{"formula": "substitutional In on an Hf site near the amorphous HfO2/amorphous InGaZnO4 interface", "case": "5.7 Å from interface 1 in a-HfO2, coordinated by 7 O", "xc": "HSE06 hybrid DFT", "remark": "one site in one model; involves a charge at which the stack's own anions bond to each other; not converged with the cell's size; this method missed its lab check", "effective U for charge state 0 [eV]": -1.23}
{"formula": "Nb on Pd's site in free-standing monolayer PdSe2 (pentagonal)", "xc": "dielectric-dependent range-separated hybrid r2SCAN", "remark": "such values missed their lab check", "transition level ε(+/0) measured from the VBM [eV]": 0.76, "donor ionization energy (+/0) [eV]": 2.04, "absolute (+1/0) transition level (vacuum level = 0) [eV]": -5.54}
{"formula": "α-gallia", "case": "arsenic replacing oxygen", "xc": "HSE06 hybrid DFT", "remark": "an unsure finite-size correction; the carriers may be the host's own; a charge may not be stable; the host's gap may be too narrow; not checked against measurements", "transition level ε(7+/5+) measured from the VBM [eV]": 0.45, "transition level ε(7+/5+) measured down from the CBM [eV]": 4.19}
{"formula": "gas-phase ligand exchange Ir(Me-amd)(CO)2 + AlCl3 → IrCl(CO)2 + Al(Me-amd)Cl2", "case": "Me-amd: N,N'-dimethylacetamidinate", "xc": "ωB97X-D3(BJ)", "relative entropy ΔS of the singlet TS in step 1 of 2 at 298 K and 1 bar (separated reactants as zero) [J/(mol K)]": -206.5, "zero-point vibrational energy (ZPVE) of the transition state relative to the separated reactants for singlet step 1 of 2 [kJ/mol]": 7.4}
{"formula": "InP (indium(III) phosphide)", "case": "complex of magnesium replacing indium and sulfur replacing phosphorus, charge 0, atom: S with 1 Mg at 2.53 Å and 3 In at 2.62 Å, part of the defect", "xc": "HSE06 ΔSCF on r2SCAN geometries", "remark": "such values missed their lab check, which had only other elements; one k-point can split like atoms by about 0.3 eV", "S 2p XPS chemical shift vs. S on the P site (q = +1) [eV]": -0.34}
{"formula": "amorphous gallium-zinc oxide (1:5 Ga:Zn)", "case": "O atom (bonded to 1 Ga and 3 Zn; 3.22 Å from the defect) at interstitial H (charge +1; as a hydroxyl; nearest metals Zn at 2.5 Å, Zn at 2.5 Å, Zn at 2.6 Å, Zn at 2.8 Å and Zn at 2.9 Å)", "xc": "LAK on r2SCAN geometries", "remark": "such values missed their lab check; a learned potential made the glass; includes a lasting rearrangement of the glass", "oxygen-17 quadrupolar coupling C_Q [MHz]": 1.72}
{"formula": "reaction RhCp(CO)2* + O* → Rh(CO)2* + cyclo[CH(O)CHCHCHCH]* on Rh(100)", "xc": "RPBE//rev-vdW-DF2", "remark": "an adsorbate's ring lies on the surface, and has nearly left its metal; the path's real top is probably higher; only an estimate, as no saddle converged", "activation barrier from reactants adsorbed at infinite separation [eV]": 1.11}
{"formula": "bare aluminum (111) substrate", "case": "band of the Al-Cl stretch of Cl bonded to Al (one mode per cell) at the reacting site after the step MoCl4* → MoCl3* + Cl* (earlier: MoCl5 dissociates at its bond to Cl), computational cell 1.1 nm² in area", "xc": "r2SCAN+rVV10", "remark": "the product may have lower forms", "mean bond distance of the stretching bonds [Å]": 2.110, "Cartesian harmonic force constant k coupling the two atoms along their bond [eV/Å²]": 13.7}